Calculated properties

| Crystal | Symmetry | System | Method | Remark | Result |
|---|---|---|---|---|---|
| Pn-3m Cu2O (111)/Pmc21 AlGaN2 (110) [wurtzite (10-10)], coincidence cell 2 | - | - | r2SCAN+rVV10 with HSE06 band edges | - | valence band discontinuity ΔE_v (positive if higher in Cu2O) 1.26 eV; conduction band discontinuity ΔE_c (positive if higher in Cu2O) -1.18 eV |
| P6/mmm BaAg5 (11-21)/Fm-3m SrO (100) interface | - | - | r2SCAN+rVV10 | this method failed a lab check: work of separation | ideal work of separation 0.770 J/m^2 |
| P-3m1 SnS2 (0001)/Pmn21 Cu2HgSiS4 (010) | - | - | r2SCAN+rVV10 with HSE06 band edges | - | valence band discontinuity ΔE_v (positive if higher in SnS2) -1.24 eV; conduction band discontinuity ΔE_c (positive if higher in SnS2) -0.598 eV |
| Ba7SrPb4Ti4O24 | R-3m | - | r²SCAN | - | ρ 7.25 g/cm3; energy relative to the most stable decomposition products 28 meV per atom; cohesive energy 5.50 eV/atom |
| Fm-3m NaCl (100)/Cmc21 Bi2SiO5 (110) interface, coincidence cell 3 | - | - | r2SCAN+rVV10 | - | ideal work of separation 0.343 J/m^2; minimum atom–atom distance between film and substrate 2.22 angstrom; interfacial dipole energy 0.630 eV |
| zirconium cobalt germanide (Zr6CoGe2) | P-62m | - | r²SCAN | - | ρ 7.08 g/cm3; energy relative to the most stable decomposition products 47 meV per atom; cohesive energy 5.74 eV/atom; Fermi-level density of states 1.13 per eV per atom |
| hafnium tantalum carbide (Hf3Ta2C4) | P-3m1 | partner: Cu(111), face: (0 0 1) | r2SCAN+rVV10 | - | adhesion energy per unit area on Cu(111) calculated with r2SCAN+rVV10 4.55 J/m^2 |
| Fm-3m TaN(100) on I4/mmm Sr2TiO4(001) | - | - | r2SCAN+rVV10 with HSE06 band edges | this method failed a lab check: a barrier's change between two metals on one substrate | electron barrier height 0.161 eV; hole barrier height 3.37 eV |
| Cmcm CaSO4 (010)/Fm-3m CaO (100) | - | - | r2SCAN+rVV10 with HSE06 band edges | - | valence band discontinuity ΔE_v (positive if higher in CaSO4) -2.78 eV; conduction band discontinuity ΔE_c (positive if higher in CaSO4) 0.125 eV |
| ZnSe (110) with a Rh overlayer | - | - | r2SCAN with HSE06 band edges | this method failed a lab check: a barrier's change between two contacts on one III–V crystal; this method failed a lab check: a barrier's change between two nitrides or other such compounds on Si or Ge | electron barrier height 0.936 eV; hole barrier height 1.35 eV |
| InAs (100) with an Al overlayer | - | - | r²SCAN | - | interfacial energy 0.749 J/m^2 |
| Fm-3m NaF (100)/P-3m1 MgO2H2 (0001), coincidence cell 2 | - | - | r2SCAN+rVV10 with HSE06 band edges | - | valence band discontinuity ΔE_v (positive if higher in NaF) -2.09 eV; conduction band discontinuity ΔE_c (positive if higher in NaF) 0.202 eV |
| Fm-3m PbS (100)/Pbam PbZrO3 (001) interface | - | - | r2SCAN+rVV10 | - | ideal work of separation 1.27 J/m^2; minimum atom–atom distance between film and substrate 2.62 angstrom; interfacial dipole energy 0.287 eV |
| Sc6Sn2N | Fm-3m | - | r²SCAN | - | ΔH_f -0.91 eV/atom |
| monolayer antimonene on NiTe2 | - | - | r2SCAN+rVV10 with HSE06 band edges | this method failed a lab check: a barrier's change between two contacts, against spectra | electron barrier height 0.834 eV; hole barrier height 0.635 eV |
| Mo0.75W0.25Te2/ZrS2 heterobilayer | - | - | r2SCAN+rVV10 with HSE06 band edges | unreliable, as it has next to no gap; this method failed a lab check: barrier for holes | valence band discontinuity ΔE_v (positive if higher in ZrS2) -1.82 eV |
| SrBeSiO4 | P4122 | - | r²SCAN | - | net magnetization 0.00 μB per atom |
| La3Ir on an a-HfO2 substrate | - | - | r2SCAN with HSE06 band edges | a learned potential made the glass; doubtful | hole barrier height 4.58 eV |
| titanium tin nitride (Ti6SnN3) | Cmcm | partner: MgO(001) | r2SCAN+rVV10 | - | work of adhesion to the MgO(001) surface from r2SCAN with the rVV10 van der Waals correction 2.28 J/m^2; wetting ratio with the (001) surface of MgO calculated using r2SCAN with rVV10 nonlocal correlation 0.66 |
| interface of In0.5Al0.1875Ga0.3125As with Al0.0625Ga0.9375As0.125Sb0.875 on InP(001) | - | - | HSE06+SOC | - | conduction band discontinuity ΔE_c (positive if higher in Al0.0625Ga0.9375As0.125Sb0.875) 0.622 eV; valence band discontinuity ΔE_v (positive if higher in In0.5Al0.1875Ga0.3125As) -0.810 eV; theoretical band gap E_g of In0.5Al0.1875Ga0.3125As 0.931 eV; theoretical band gap E_g of Al0.0625Ga0.9375As0.125Sb0.875 0.743 eV |
| molybdenum nickel phosphide (Mo2Ni3P) | R-3m | partner: Zn(0001), face: (0 0 1) | r2SCAN+rVV10 | - | adhesion energy per unit area on Zn(0001) calculated with r2SCAN+rVV10 4.16 J/m^2 |
| Fm-3m Li2Se (111)/I4/mcm KInTe2 (110) interface, coincidence cell 2 | - | - | r2SCAN+rVV10 | - | ideal work of separation 0.252 J/m^2; minimum atom–atom distance between film and substrate 2.84 angstrom; interfacial dipole energy 0.155 eV |
| Fm-3m AgBr(100) on F-43m CdS(100) | - | - | r2SCAN+rVV10 with HSE06 band edges | - | valence band discontinuity ΔE_v (positive if higher in AgBr) 0.127 eV; conduction band discontinuity ΔE_c (positive if higher in AgBr) -0.0386 eV |
| Fm-3m Au (100)/Fm-3m SnF3 (100) interface | - | - | r2SCAN+rVV10 | this method failed a lab check: work of separation | ideal work of separation 0.344 J/m^2 |
| Fm-3m Ir(111) on Pm-3m YZn(110) | - | - | r2SCAN+rVV10 | - | ideal work of separation 4.41 J/m^2; minimum atom–atom distance between film and substrate 2.50 angstrom; contact potential difference Φ(Ir) − Φ(YZn) 1.86 eV |
| WS2/PtSTe heterobilayer | - | - | r2SCAN+rVV10 with HSE06 band edges | - | conduction band discontinuity ΔE_c (positive if higher in WS2) 0.00831 eV |
| W7C3 | P63 | - | r²SCAN | - | ΔH_f 0.01 eV/atom |
| Ta-terminated tungsten carbide-structured TaN (10−12) covered by Re (0001) | - | - | r2SCAN+rVV10 | - | ideal work of separation 4.54 J/m^2; W_ad (capped at 2γ_metal) 4.54 J/m^2; wetting angle θ 65.4 degrees; interface spacing 1.94 angstrom |
| Pnma LaScO3 (100)/P-4m2 AlInP2 (112) [zincblende (110)] interface | - | - | r2SCAN+rVV10 | - | ideal work of separation 1.64 J/m^2; minimum atom–atom distance between film and substrate 1.79 angstrom; interfacial dipole energy -1.39 eV |
| Fm-3m Pt (111)/Pnma BiF3 (100) interface | - | - | r2SCAN+rVV10 | this method failed a lab check: work of separation | ideal work of separation 0.812 J/m^2 |
| Fm-3m NbC(100) on Fm-3m MgO(100) | - | - | r2SCAN+rVV10 | this method failed a lab check: work of separation | ideal work of separation 0.577 J/m^2 |
| scandium indium oxide (Sc3InO) | P63/mmc | - | r2SCAN+rVV10 | - | adhesion energy per unit area on Mg(0001) calculated with r2SCAN+rVV10 1.91 J/m^2; ratio of work of adhesion to work of cohesion for the interface with Mg(0001) (DFT, r2SCAN+rVV10) 1.35 |